We ran r2SCAN meta-GGA on oxygen vacancy near the a-SiO2/a-InGaZnO4 interface (model 2) (1.8 Å from interface 2 on the amorphous SiO2 side) (remark: one site in one model; a metastable level in HSE06; the same calculation in HSE06 missed its lab check) and found that its thermodynamic charge-state transition energy (+1/0) measured from the valence band top of amorphous InGaZnO4 is 1.48 eV. When H2O adsorbed on Si0.5Ge0.5(100), with OH on each dimer's Si and H on its Ge, on alternate sides of the row (coverage 0.82 per nm², intact) is calculated with r2SCAN+rVV10 (remark: one random arrangement of the alloy), the adsorbate charge state from Bader charge analysis (net charge, electron gain negative) is -0.01 e and the E_vac(after adsorption) − E_vac(before adsorption) is 0.16 eV. We ran r2SCAN+rVV10 on the reaction [C4H10O3P]* + Ru(tmm)(CO)3 → [C4H10O3P]Ru(tmm)(CO)2* + CO (Ru(tmm)(CO)3 = tricarbonyl(trimethylenemethane)ruthenium) at a full inhibitor layer of butylphosphonic acid (bound by BuPO3H2 + OH* → PC4H10O3* + H2O; 0.7 per nm²) on methylated amorphous SiO2 (a model of SiOCH), with 2.8 Si-CH3 and 1.4 OH per nm² (1.45 nm² cell) (remark: not checked against measurements; an unconfirmed saddle; one patch of a glass that a learned potential made; the slab may have a lower form) and found that its saddle-point energy relative to the isolated reactants is 1.33 eV and its barrier height measured from the adsorbed state is 1.93 eV. When substitutional copper on the titanium site (Cu_Ti) in rutile titanium(IV) oxide in P42/mnm, no. 136 (charge 0, spin 3/2, about C1 symmetry, nucleus: O with 3 Ti at 1.93 to 2.03 Å, 4.58 Å from the atom with the most spin, mean of 2 alike) is calculated with r2SCAN on HSE06 geometries (remark: a lower, rearranged state exists; in a test radical the isotropic part was over 25% off the all-electron value), the isotropic hyperfine parameter a for ¹⁷O is -1.94 MHz and the uniaxial hyperfine constant b of the oxygen-17 nucleus (A∥ = a + 2b) is -1.92 MHz. We ran transition-state theory on r2SCAN+rVV10 on the reaction Hf(NMe2)4 → C8H23HfN4* + H* (by C-H scission; Hf(NMe2)4 = tetrakis(dimethylamido)hafnium) at a full inhibitor layer of (dimethylamino)trimethylsilane (bound by SiMe3(NMe2) → SiC5H14N* + ½ H2; 1.8 per nm²) on bare Pt(111) (1.67 nm² cell, gas at 10 Pa) (remark: not checked against measurements; assumes that the H is carried off; from a constrained structure, not a true saddle; with estimated vibrations) and found that its common logarithm of the net per-site reaction rate in s⁻¹ at 150 °C, competition from other reactions ignored is -3.3, its common logarithm of the net per-site reaction rate in s⁻¹ at 250 °C, competition from other reactions ignored is -3.9 and its common logarithm of the net per-site reaction rate in s⁻¹ at 350 °C, competition from other reactions ignored is -4.2. We ran HSE06 hybrid DFT on Al-substituted Si site in an a-SiO2 stack with Mo(110) electrodes on both sides and 1.8 more O per square nanometre (in amorphous SiO2, 6.6 Å from the outermost electrode layer at interface 1, site with 4 O nearest neighbours, areal density 8.9×10¹³ cm⁻²) (remark: one site in one model; includes a wider rearrangement of the stack; a lone defect's would differ; a hybrid's energy for a metal is a doubtful reference; not checked against measurements) and found that its formation energy at the electrode's Fermi level (against fcc Al and Si) is -0.36 eV. When N2 adsorbate on Si(111) with a complete Si–H termination layer (associative (non-dissociative) adsorption at 0.87 nm⁻²) is calculated with r2SCAN+rVV10, the closest nonbonded contact between adsorbate N and surface H is 3.03 angstrom and the largest change in N–N bond distance upon adsorption is 0.001 angstrom. We ran rev-vdW-DF2 with HSE06 band edges on arsenic in an interstitial position (As_i) in hafnium zirconate in P-1, no. 2 (ordered structure, atoms exchanged with the bulk elements) (remark: a lower state may be missing; not checked against measurements) and found that its defect formation energy at mid-gap is 4.18 eV and its most stable charge state with the Fermi level at midgap is 1 e. When P42/nmc-phase HfO2 with 75% Zr on the cation sublattice, dopants filling neighbouring cation planes one by one, the planes normal to the c axis of the polar phase (σ = 0, Zr24Hf8O64 supercell) is calculated with r2SCAN meta-GGA (remark: the same calculation in r2SCAN+rVV10 missed its lab check), the total energy relative to the ferroelectric orthorhombic phase (Pca21) is 43.6 meV per formula unit. When the aqueous-phase H2O2 oxidation of the Ge-Ge bond in a Ge(SiH3)2(OH)-GeH3 cluster representing SiGe (one-step oxidation pathway at c_etchant = 1 M, model with 3 additional explicit H₂O) is calculated with LC-ωPBE-D3(BJ)/SMD//B3LYP-D4 (remark: this method missed its lab check; B3LYP-D4 and ωB97M-V disagree, so the saddle may be misplaced; ωB97M-V's barriers for Ge and SiGe are far above those from measured etch rates), the free energy of activation ΔG_act (25 °C, max. rise from reactants or any prior minimum) is 193.0 kJ/mol and the decadic logarithm of the Eyring–Polanyi rate per bond in s⁻¹ at 25 °C with etchant at 1 mol dm⁻³ is -21.0. We ran rev-vdW-DF2 on the reaction Co(iPr-dad)* → Co* + iPr-dad* on Si-terminated CoSi2(111) (iPr-dad: 1,4-diisopropyl-1,4-diazabutadiene) (remark: this method puts whole depositions too far uphill) and found that its reaction energy for separately adsorbed reactants and products is 0.09 eV. When NiCl2* + SiH3* → NiCl* + SiH3Cl* on NiSi2(111) (Si termination) is calculated with RPBE//rev-vdW-DF2 (remark: this method puts whole depositions too far uphill), the reaction energy for separately adsorbed reactants and products is -0.21 eV.